[HSE] interstitial oxygen near the interfaces of SiO₂ with the two polar faces of 4H-SiC (model 3), 0.7 Å into the amorphous SiO2 from interface 1, the Si face, (0001), of 4H-SiC against SiO2, bonded to 1 C + 1 Si at charge +2, bonded to 2 Si at charge -2 (remark: one site in one model): net spin magnetic moment in charge state +1 = 1 Bohr magnetons, minimum bond length at the O atom (O–C bond), charge state +1 = 1.321 Å, IAO partial charge on O (charge state +1) = -0.47 e, Hirshfeld spin population of the most spin-polarized atom, C, charge state +1 = 0.32 Bohr magnetons
[HSE] near-interfacial O_i defect in an a-HfO₂/a-In₂O₃ stack, 2.9 Å into the amorphous In2O3 from interface 2, bonded to 1 Hf + 2 In at charge +1, bonded to 4 In at charge -2 (remark: one site in one model; the defect moves or rebonds away from this site): net spin magnetic moment in charge state 0 = 0.00 Bohr magnetons, minimum bond length at the O atom (O–In bond), charge state 0 = 2.071 Å, IAO partial charge on O (charge state 0) = -0.80 e
[HSE] normal Si–Si bond carrying an added S atom close to the Si(001)/Si₄O₅N₂ interface, 0.1 Å into the amorphous Si4O5N2 from interface 2 (remark: one site in one model; the passivant doesn't stay bonded at the defect): net spin magnetic moment in charge state -2 = 0.00 Bohr magnetons, minimum bond length at the S atom (S–Si bond), charge state -2 = 2.205 Å, IAO partial charge on S (charge state -2) = -0.66 e
[HSE] a regular Ge-Ge bond with added 2 H near the interface of nitrided GeO2 on Ge(001), 1.1 Å into the Ge from interface 2 (remark: one site in one model): net spin magnetic moment in charge state 0 = 0.00 Bohr magnetons
[HSE06-D3(BJ) on r2SCAN+rVV10 geometries] one Cl atom on free-standing monolayer h-BN with a four-atom hole (one N and its three neighbours) whose 6 rim atoms each carry one H, where it lands: net spin moment = 1 Bohr magnetons, computed zone-center energy gap in a periodic sheet of 74 atoms = 1.23 eV
[HSE] O vacancy with 2 N in place of 2 O beside it near the interface of amorphous SiO2 on β-Ga2O3(-201), 1.0 Å into the β-Ga2O3 from interface 1 (remark: one site in one model): net spin magnetic moment in charge state +3 = 1 Bohr magnetons, Hirshfeld spin population of the most spin-polarized atom, N, charge state +3 = 0.59 Bohr magnetons
[HSE] In_P near the interface of pseudomorphic In₀.₅Ga₀.₅As on InP(001), 2.1 Å into the InP from interface 1, at a site bonded to 4 In (remark: one site in one model): net spin magnetic moment in charge state -2 = 0.00 Bohr magnetons, distance from the In atom to its nearest bonded neighbour, In, charge state -2 = 2.639 Å, IAO partial charge on In (charge state -2) = -0.44 e
[HSE] gallium vacancy near the interface of SiO₂ with the two polar faces of Al₀.₂₅Ga₀.₇₅N, 0.8 Å into the Al0.25Ga0.75N from interface 1, the metal face, (0001), of Al0.25Ga0.75N against SiO2, at a site bonded to 3 N + 1 O (remark: one site in one model): net spin magnetic moment in charge state -2 = 1 Bohr magnetons, shortest interatomic distance across the vacant site, O-N, for charge state q = -2 = 2.72 Å, Hirshfeld spin population of the most spin-polarized atom, N, charge state -2 = 0.74 Bohr magnetons
[HSE] interstitial hydrogen near the 4H-SiC(0001)/Al₂O₃ interface, 0.2 Å into the amorphous Al2O3 from interface 2, the C face, (000-1), of 4H-SiC against Al2O3, bonded to 1 C at charge +1, bonded to 1 C at charge -1 (remark: one site in one model): net spin magnetic moment in charge state +1 = 0.00 Bohr magnetons, minimum bond length at the H atom (H–C bond), charge state +1 = 1.096 Å, IAO partial charge on H (charge state +1) = 0.17 e
[HSE] interstitial-type H defect near the interface of an orthorhombic Hf₀.₅Zr₀.₅O₂(100) layer on non-crystalline Al₂O₃, 6.4 Å into the orthorhombic Hf0.5Zr0.5O2 from interface 1, bonded to 1 O at charge +1, bonded to 1 Hf + 2 Zr at charge -1 (remark: one site in one model; the H stays a proton, with its electrons on the stack's own atoms): net spin magnetic moment in charge state 0 = 1 Bohr magnetons, minimum bond length at the H atom (H–O bond), charge state 0 = 1.000 Å, IAO partial charge on H (charge state 0) = 0.30 e, Hirshfeld spin population of the most spin-polarized atom, Zr, charge state 0 = 0.23 Bohr magnetons
[RPBE-D3(0) on r2SCAN+rVV10 geometries] one Cl atom on free-standing graphene with a divacancy whose 4 rim atoms are replaced by N and O in turn, at the transition state for passing through (remark: bonds of the sheet break open): net spin moment = 0.00 Bohr magnetons
[HSE] near-interfacial O_i defect in an a-Al₂O₃/a-SiO₂ stack, 4.7 Å into the amorphous Al2O3 from interface 1, bonded to 2 Al + 1 O at charge +1, bonded to 3 Al at charge -2 (remark: one site in one model; its depth differs with its charge): net spin magnetic moment in charge state +1 = 1 Bohr magnetons, distance from the O atom to its nearest bonded neighbour, O, charge state +1 = 1.477 Å, IAO partial charge on O (charge state +1) = -0.46 e, Hirshfeld spin population of the most spin-polarized atom, O, charge state +1 = 0.51 Bohr magnetons
[HSE] interstitial O near the interface of amorphous Al2O3 on bixbyite In2O3(001), 2.7 Å into the amorphous Al2O3 from interface 2, bonded to 1 Al + 1 In + 1 O at charge +2, bonded to 2 Al + 2 In at charge -2 (remark: one site in one model; its depth differs with its charge): net spin magnetic moment in charge state +1 = 1 Bohr magnetons, distance from the O atom to its nearest bonded neighbour, O, charge state +1 = 1.451 Å, IAO partial charge on O (charge state +1) = -0.44 e, Hirshfeld spin population of the most spin-polarized atom, O, charge state +1 = 0.75 Bohr magnetons
[HSE] Al on Si's site near the interface of pseudomorphic Si0.75Ge0.25 on Si(001), 2.0 Å into the Si from interface 1, at a site bonded to 4 Si (remark: one site in one model): net spin magnetic moment in charge state -1 = 0.00 Bohr magnetons, minimum bond length at the Al atom (Al–Si bond), charge state -1 = 2.414 Å, IAO partial charge on Al (charge state -1) = -0.01 e
[HSE] near-interfacial C_i defect in an a-SiO₂/a-InGaZnO₄ stack, 1.4 Å into the amorphous InGaZnO4 from interface 2, bonded to 1 Ga + 2 O at charge +2, bonded to 2 O + 1 Zn at charge 0 (remark: one site in one model; the defect moves or rebonds away from this site): net spin magnetic moment in charge state 0 = 0.00 Bohr magnetons, minimum bond length at the C atom (C–O bond), charge state 0 = 1.271 Å, IAO partial charge on C (charge state 0) = 0.11 e
[HSE] W on Hf's site near the interface of amorphous HfO2 on amorphous SiO2, 0.3 Å into the amorphous HfO2 from interface 2, at a site bonded to 7 O (remark: one site in one model): net spin magnetic moment in charge state -2 = 2 Bohr magnetons, minimum bond length at the W atom (W–O bond), charge state -2 = 2.047 Å, IAO partial charge on W (charge state -2) = 1.39 e, Hirshfeld spin population of the most spin-polarized atom, W, charge state -2 = 1.58 Bohr magnetons